Simulation summary

crystal & case & method & remark & result \\
\hline
CF2 adsorbed on hydroxylated α-Al2O3(0001), with 15.3 bridging OH per nm² & coverage 0.73 per nm², intact & r2SCAN+rVV10 & not checked against measurements & adsorption energy (negative if bound) -0.69 eV \\
monoclinic Hf$_{0.5}$Zr$_{0.5}$O$_2$ (P21/c) alloyed with Sn at 6.25% of the metal sites & stress-free, one quasi-random Hf15Zr15Sn2O64 cell & r2SCAN+rVV10 & not checked against measurements & Hill bulk modulus, B$_H$ 177 GPa; Hill-averaged shear modulus 94 GPa \\
gaseous Mo((CH3)3CN)2Cl2 & 10 Pa in 100 Pa of N2 & unimolecular rate theory on ωB97M(2)//PBE0-D3(BJ) & the same calculation in ωB97M-V missed its lab check on main-group rates & log10 of the upper-bound overall first-order rate of one-step unimolecular decomposition in s⁻¹ at 100 °C -18.3; log10 of the upper-bound overall first-order rate of one-step unimolecular decomposition in s⁻¹ at 200 °C -10.9; log10 of the upper-bound overall first-order rate of one-step unimolecular decomposition in s⁻¹ at 300 °C -5.6; log10 of the upper-bound overall first-order rate of one-step unimolecular decomposition in s⁻¹ at 400 °C -1.8; T at which k$_{uni}$,max = 0.01 s⁻¹ (upper bound, all one-step unimolecular decomposition channels) 395 °C \\
amorphous Ga-Zn mixed oxide with a molar Ga-to-Zn ratio of 1:2 & O atom (bonded to 1 Ga and 3 Zn; 3.38 Å from the defect) at interstitial H (charge -1; as a hydroxyl; nearest metals Ga at 2.3 Å, Zn at 2.3 Å, Zn at 2.4 Å, Zn at 2.6 Å and Zn at 2.7 Å) & HSE06 on r2SCAN geometries & such values missed their lab check; a learned potential made the glass; metals trap two of the electrons, and in HSE06 such forms are almost never as stable as charge +1; includes a lasting rearrangement of the glass & ¹⁷O quadrupole coupling C_Q (eQV_zz/h) 2.22 MHz \\
Ba:ZrO$_2$ in the antipolar Pbca phase, 3.12 cation% Ba, with compensating V_O on 1.56% of O sites & clamped to the polar phase's (001) plane at -3% biaxial strain, in its own lowest orientation, one quasi-random Zr31BaO63 cell & HSE06 on r2SCAN+rVV10 geometries & not checked against measurements & calculated energy gap (counting any defect levels) 5.34 eV \\
anatase TiO2 with 1 Ce for Ti in 8 formula units & stress-free, space group Cmm2 & r2SCAN+rVV10 & not checked against measurements; functionals give different space groups & ECoN(Ce) 5.8; greatest distance of any Ce atom from its ideal site 0.02 angstrom; greatest distance of any O atom from its ideal site 0.57 angstrom \\
reaction in water with NH$_3$ and Ti(OH)$_3$(OTi(OH)$_3$) as reactants and Ti(OH)$_3$(NH$_2$) and Ti(OH)$_4$ as products & undissociated molecules at 1 mol/L in pure water, no explicit solvent & DLPNO-CCSD(T)/CBS//B3LYP-D4 plus ωB97M-V/SMD solvation & checked against only a few measurements & change in Gibbs energy on reaction at 25 °C 6.1 kJ/mol \\
InGaZnO$_4$ (amorphous, quench rate = 270 K/ps) & Zn atom (neighbours O at 1.88, 1.95 and 1.97 Å; nearest metal Ga at 2.98 Å; 1.95 Å from the defect) at an O vacancy (charge +1; the missing O was bonded to 2 In and 1 Zn; nearest metals Zn at 1.9 Å, In at 2.2 Å, In at 2.5 Å, Zn at 2.8 Å and Zn at 3.1 Å) & LAK on r2SCAN geometries & a learned potential made the glass; this form is never the stable one in HSE06 & s-like net spin within the atom's PAW radius 0.026 electrons; p-electron spin moment of the atom within its PAW sphere 0.032 electrons; l = 2 spin population in the atom's PAW augmentation sphere 0.008 electrons \\
wurtzite Al$_{0.75}$Sc$_{0.25}$N containing 16.7 at.% gallium relative to total cations & stress-free, one quasi-random Al28Sc12Ga8N48 cell, uniform polarization reversal through the layered hexagonal structure & DFT (LDA) & - & half the switched polarization along c 119.9 μC/cm2 \\
SnO2 (P42/mnm) with Ti on 3.12% of the Sn sites (8.6×10²⁰ cm⁻³) & periodic array of neutral dopants, at the undoped r2SCAN lattice, no spin-orbit coupling & TASK on r2SCAN geometries & not checked against measurements & number of free charge carriers in the host bands per impurity atom 0.00 \\
O vacancy with 2 added Cl atoms near the amorphous Al$_2$O$_3$/amorphous InGaZnO$_4$ interface & 0.2 Å into the amorphous InGaZnO4 from interface 1 & HISS & one site in one model; the same calculation in HSE06 missed its lab check & (+2/0) charge transition level above the a-InGaZnO$_4$ VBM 2.10 eV \\
loss of one Cl atom from adsorbed AlH(CH$_3$)Cl to the surface, forming AlH(CH$_3$)* and Cl*, on Al-terminated RuAl(100) & - & r2SCAN+rVV10//rev-vdW-DF2 & the same calculation in rev-vdW-DF2 missed its lab check & barrier height from the adsorbed reactant to the transition state 0.76 eV; apparent activation barrier, referenced to the gas-phase reactant -1.74 eV \\
borophosphosilicate glass with three B and two P to 14 Si (modelled as Si28B6P4O75) & one triplet O2 molecule, at one cell's bottleneck, in a ring of 7 Si, 1 B, 3 P and 11 O atoms, centred 2.42 Å from the nearest atom of the undisturbed glass, closest contact O to O 2.57 Å, at the transition state & r2SCAN+rVV10 & the glass is a bond-switching model; the search can miss sites where the gas takes an electron or reacts & total Bader charge of the molecule -0.03 e; on-molecule spin as a fraction of the free-molecule spin (S/S$_{free}$) 0.98; length of the intramolecular bond (r$_{intra}$) 1.224 angstrom; max. glass-atom displacement 0.44 angstrom; distortion energy of the glass matrix 0.20 eV \\
amorphous oxide with a metal composition of In:Ga:Zn = 2:1:3 & O atom (bonded to 3 In and 1 Ga; to 2 In and 1 Ga without the defect; 2.64 Å from the defect) at an O vacancy (charge 0; the missing O was bonded to 1 In, 1 Ga and 2 Zn; nearest metals Zn at 1.7 Å, In at 1.7 Å, Ga at 2.0 Å, Zn at 2.4 Å and Zn at 3.5 Å) & HSE06 on r2SCAN geometries & such values missed their lab check; a learned potential made the glass; it may ionize in a larger cell; includes a lasting rearrangement of the glass & ¹⁷O quadrupole coupling C_Q (eQV_zz/h) 3.19 MHz \\
amorphous oxide with a metal composition of In:Ga:Zn = 3:1:2 & O atom (bonded to 1 In and 3 Zn at 1.99 to 2.08 Å), defect-free, quenched sample 6 & HSE06 on r2SCAN geometries & such values missed their lab check; a learned potential made the glass; the sign means little, as η is near 1 & ¹⁷O quadrupole coupling C_Q (eQV_zz/h) 2.50 MHz \\
free pair of neutral beryllium and barium atoms & lowest electronic state found, head-on collision, by centre-of-mass energy & scalar-relativistic r2SCAN & not checked against measurements & internuclear separation at closest approach for E = 1000 eV 0.3843 angstrom; internuclear separation at closest approach for E = 3000 eV 0.2386 angstrom \\